Calculated properties

* ordered Mg0.25Hg0.75S (I-42m, No. 121): DFT-HSE06 lowest zone-center optical phonon frequency (negative if imaginary) 32.08 1/cm